Calculated properties

Q: What does r²SCAN+rVV10 give for the Re(0001)/w-Ga$_{0.67}$Sc$_{0.33}$N(0001)/Re(0001) junction in short circuit (8 cation planes thick, ordered alloy with zigzag chains of the rarer cation, hcp Re strained to fit the film, single domain, planes counted from the interface that the polarization points away from) (remark: not checked against measurements; an interface reacted)?
A: The mean cation Bader charge q$_{Bader}$ in cation plane 7 is 1.69 e and the mean cation Bader charge q$_{Bader}$ in cation plane 8 is 1.41 e.

Task: estimate the DFT-PBEsol result for tetragonal Hf$_{0.5}$Zr$_{0.5}$O$_{2}$:La,Mo (P42/nmc, 12.5% La and 6.25% Mo relative to all cations) (stress-free, one quasi-random Hf13Zr13La4Mo2O64 cell) (remark: not checked against measurements; the tetragonal cell is distorted, and is tetragonal only on average).
Answer: smallest of the three pseudocubic lattice parameters 5.138 Å, second-longest pseudocubic lattice parameter 5.144 Å and largest of the three pseudocubic cell lengths 5.298 Å

Task: estimate the PBEsol ΔSCF on r²SCAN+rVV10 geometries result for a C atom (bonded to N and 2 C, and to Pt of the surface) of intact adsorbed aniline on Pt(111) (clean surface) (coverage 0.94 per nm²) (remark: its lab check passed, but had no case like this).
Answer: C 1s core-level binding energy (CLBE, Fermi-level reference, aligned to one measured peak) 285.59 eV

Task: estimate the HSE06 on r²SCAN geometries result for a Zn atom (bonded to 4 O; 3.91 Å from the defect) at interstitial H (charge -1; as H on metal; nearest metals Zn at 1.6 Å, Zn at 1.7 Å, Zn at 2.0 Å, Zn at 2.7 Å and Zn at 3.4 Å) in Ga-Zn-O in the amorphous phase (Ga:Zn at. ratio 1:2) (remark: such values missed their lab check; a learned potential made the glass; usually not the lowest form at this charge).
Answer: nuclear quadrupole coupling constant C_Q of ⁶⁷Zn -19.0 MHz

Task: estimate the binary-encounter-Bethe (BEB) theory on G0W0 levels//ωB97X-D3(BJ) result for gaseous RuCl2 (name: ruthenium dichloride) (remark: not checked against measurements).
Answer: peak total electron-impact ionisation cross-section 12.4 Å² and energy of the electron-impact ionisation cross-section maximum 70 eV

Q: What does RPBE ΔSCF on r²SCAN+rVV10 geometries give for a C atom (in C4H12HfN2; bonded to 3 H and N; C-N 1.44 Å) of the adsorbed product of the step Hf(NMe2)3* → Hf(NMe2)2* + NMe2* (earlier: Hf(NMe2)4 dissociates at its bond to NMe2) on bare TiN(100) (coverage 0.86 per nm²) (remark: its lab check passed, but had no case like this; the program warned about the relaxation's electronic state; the product may have lower forms; the hole is probably overscreened in this small cell)?
A: The C 1s core-level binding energy (CLBE, Fermi-level reference, aligned to one measured peak) is 286.33 eV.

Q: What does r²SCAN on HSE06 geometries give for a nitrogen monovacancy next to a substitutional zinc impurity at the gallium site in α-gallium nitride (charge +1, spin 1/2, about Cs symmetry, nucleus: Zn with 3 N at 1.95 to 1.96 Å, part of the defect, 3.5 Å from the atom with the most spin) (remark: this charge is never the stable one)?
A: The zinc-67 nuclear quadrupole coupling constant (NQCC) is 65.6 MHz and the net spin within the atom's Voronoi cell is 0.081 electrons.

Task: estimate the result of a mean-field microkinetic model on RPBE//rev-vdW-DF2 (worse than guessing on published processes) for thermal atomic layer deposition of Mo on the (321) face of molybdenum from bis(η6-ethylbenzene)molybdenum(0) and then H$_{2}$ (doses: 10 Pa for 2 s then 100 Pa for 10 s, with 5 s purges, PhEt: ethylbenzene) (remark: this model missed its lab check; every site acts as a step edge in the model; the precursor already loosens a ligand as it lands; the model has no sink for the precursor's carbon, so any that stays limits growth; saturation is unsure, as dense layers rebuild the surface; no growth of Mo, with solid Mo2C favoured; that may be false, as this functional puts deposition too far uphill; the precursor alone deposits more if its residues can form a compound; a gap in growth may be false, as a full layer can jam in the model).
Answer: net Mo atom uptake per ALD cycle at 400 °C 0.00 atoms/nm²